Simulation summary

Within DFT-r2SCAN, the (010) surface plane of Gd₃Si₂B₂ in Immm is found to have a surface energy of 1.06 J/m2.
Within DFT-r2SCAN, MoVLaBaO₆ in F4̄3m is found to have a chroma C* of 16, a lightness L* of 51, a redness a* of 9, a yellowness b* of 14, a least plasma energy over polarisations of 1.21 eV and a ratio of the second-greatest to the greatest of the three principal plasma energies of 0.28.
Within DFT-r2SCAN, Cs2MnWN4 in Cm is found to have an energy of formation of -0.54 eV/atom.
The (211) surface plane of cubic perovskite NiCaH₃ (non-spin-polarized) was studied in DFT-r2SCAN, where its work function equals 3.05 eV.
BeAsP in Pna2₁ was studied in DFT-HSE06, where its calculated least direct gap equals 2.32 eV, its density equals 3.58 g/cm³ and its energy above competing phases equals 51 meV/atom.
Within DFT-r2SCAN, the (010) surface plane of CrB-type ScSi is found to have a work function of 2.57 eV.
TaPbO₃F in P2₁/c was studied in DFT-r2SCAN, where its net moment equals 0.00 μB/atom.
Ga2HfSnO7 in P-1 was studied in MPB, on r2SCAN with the gap of HSE06, where its shortest wavelength at which a waveguide's dispersion is anomalous equals 576 nm.
Within DFT-r2SCAN, Pt₂CaSi₂ in I4/mmm is found to have an energy of formation of -0.93 eV/atom.
Mo4C15O4N3Cl8 in Amm2 was studied in r2SCAN+rVV10, where its energy of formation equals -0.65 eV/atom.
Ti₄ScN₄ in I4/m (spin-orbit: if heavy) was studied in DFT-r2SCAN, where its logarithmic mean energy of the phonons that couple in r2SCAN, with any correction for spin-orbit coupling equals 41.3 meV, its London penetration depth without defects in r2SCAN, with any correction for spin-orbit coupling equals 62 nm, its coherence length without defects in r2SCAN, with any correction for spin-orbit coupling equals 969 nm, its spread of the superconducting gap over the Fermi surface in r2SCAN, with any correction for spin-orbit coupling equals 120 % and its product of λ and the phonons' mean square energy in r2SCAN, with any correction for spin-orbit coupling equals 883 meV².
Within DFT-r2SCAN, BiScO3 in R-3 is found to have a calculated least direct gap of 2.78 eV and a calculated band gap with spin-orbit coupling of 2.48 eV.
In3S2 in C2/m was studied in DFT-r2SCAN, where its volume equals 28.4 Å³/atom.
Hf₂CaN₃ in P3̄m1 was studied in DFT-r2SCAN, where its net moment equals 0.00 μB/atom.
Within DFT-r2SCAN, TiGaAl2 in I4/mmm is found to have a net moment of 0.00 μB/atom.
Al₆Mg₅O₁₄ in P1̄ was studied in DFT-r2SCAN, where its bulk modulus equals 187 GPa.
Within G0W0 from r2SCAN, with spin-orbit coupling where it matters, averaged at 300 K, over all directions, kyanite-type Al₂GeO₅ (start: r²SCAN, carriers: holes) is found to have a mean hole mass by G0W0 of 2.48 mₑ.
CsTiNbO5 in Pnma (temperature: 300) was studied in Boltzmann equation in the hybrid HSE06+D3, where its mean lattice thermal conductivity at 300 K by the Boltzmann equation in HSE06 equals 2.88 W/(m K), its lattice thermal conductivity in its worst direction at 300 K by the Boltzmann equation in HSE06 equals 1.14 W/(m K), its ratio of the best direction's lattice thermal conductivity to the worst's at 300 K by the Boltzmann equation in HSE06 equals 4.74, its mean width of the phonons, as a share of their frequency, at 300 K by the Boltzmann equation in HSE06 equals 2.64 % and its share of the lattice thermal conductivity that is tunnelling between modes at 300 K by the Boltzmann equation in HSE06 equals 12.89 %.
Within DFT-r2SCAN, VS in Pmmn is found to have a shear modulus of 62 GPa and a Young's modulus of 151 GPa.
Within DFT-r2SCAN, Tc₂Mo₃Si₃ in P6₃/mcm is found to have a bulk modulus of 262 GPa.
Within DFT-HSE06, Mg₃As₂ in P4₂/nmc is found to have a complexity factor of the holes in HSE06 of 1.1, a hole mass in HSE06, in the lightest direction of 1.07 mₑ, a hole mass in HSE06, in the heaviest direction of 1.32 mₑ, a least vertical distance from the holes' band to the next, near its edge, in HSE06 of 0.04 eV, an assured complexity factor of the holes in HSE06 of 1.1 and an assured density-of-states mass of the holes in HSE06 of 1.25 mₑ.
SiOSe in I2₁2₁2₁ was studied in r2SCAN+rVV10, where its net moment equals 0.00 μB/atom.
Cs₂GeCl₃F in Pnma was studied in DFT-r2SCAN, where its energy of formation equals -1.99 eV/atom.
patronite VS₄ in C2/c was studied in r2SCAN+rVV10, where its shear modulus equals 11 GPa and its Young's modulus equals 29 GPa.